According to r2SCAN, Co6Pd2B in P4/mmm, no. 123 has an E_form of 0.1 eV atom⁻¹. According to r2SCAN, Zn2HfO4 in Pbcn has an E_form of -2.4 eV atom⁻¹. At the r2SCAN level, Ba3RhAs3 in C2/m, no. 12 shows an E_form of -1.0 eV atom⁻¹. At the r2SCAN level, Tb2FeNiC2 in P4_2/mcm, no. 132 shows an E_form of -0.4 eV atom⁻¹. According to r2SCAN+U, MgNi2O4 in I4_1/amd, no. 141 has an E_form of -1.6 eV atom⁻¹. At the r2SCAN+U level, CaTi4O8 in P-1, no. 2 shows an E_form of -3.2 eV atom⁻¹. At the r2SCAN+rVV10 level, BiAl3O6 in P-3, no. 147 shows an E_form of -2.8 eV atom⁻¹. At the r2SCAN+rVV10 level, YBiIn2O6 in P2_1/m, no. 11 shows an E_form of -2.2 eV atom⁻¹. According to r2SCAN, MoTcP2 in P-6m2, no. 187 has an E_form of -0.6 eV atom⁻¹. At the r2SCAN level, La2MgZrSe6 in Pnnm (no spin) shows an E_form of -1.9 eV atom⁻¹. At the r2SCAN+U+rVV10 level, TiSbO2 in Cmc2_1, no. 36 shows an E_form of -2.4 eV atom⁻¹. According to r2SCAN, Si3B4 in P-1 has an E_form of 0.1 eV atom⁻¹.